DFT results

1. Bi4SeTe5, neutral missing Te atom (site 1 of 3) in a sheet, 20-atom cell: DFT-PBE (remark: doubtful) electron affinity 4.22 eV
2. Al2ScYN4(11-20) surface [R-3m, No. 166], 4.7 Å film: DFT-PBEsol electron affinity 3.10 eV